Calculated properties

* Ni1 Rh2 Ta1(100) slab (I4/mmm, #139), 3.9 Å slab: r2SCAN meta-GGA density of states within about 0.2 eV of the Fermi level 0.777 states/eV per atom
* C2 Si1 Ti1(100) slab (P$\bar{4}$m2, #115), 11.1 Å slab: MS-PBEl ionization potential 4.23 eV
* Al1 Pd6 Sn2(10$\bar{1}$0) slab (P$\bar{6}$2m, #189), 18.2 Å slab: HSE06 hybrid DFT (remark: doubtful: it includes the strain energy of another functional's geometry) surface energy 1.29 J/m²
* ordered InP$_{0.625}$Sb$_{0.375}$ (P1, #1), selenium-on-antimony substitution (site 1 of 3), 1/6 substitution: r2SCAN meta-GGA (remark: doubtful) substitution energy -0.40 eV
* Cd2HgSeTe2 (P3m1), neutral Hg-on-Cd antisite (next to 3 Se and 1 Te), 36-atom cell, from the pure elements: r²SCAN+D3(BJ) (remark: doubtful: it includes the strain energy of another functional's geometry) defect formation energy 0.92 eV
* As1 S1 U1(100) slab (I4/mmm, #139), 3.8 Å slab: CHGNet 0.3.0 (machine-learned potential) surface energy 0.58 J/m²
* Ca1 La2 Ni2(100) slab (Cmmm, #65), 8.3 Å slab: DFT (PBEsol) density of states within about 0.2 eV of the Fermi level 1.008 states/eV per atom
* Al2 As3 B1, (010) surface slab, roughly 11 angstroms thick, using the ordered phase's crystallographic axes: HSE12s calculated smallest direct gap 1.446 eV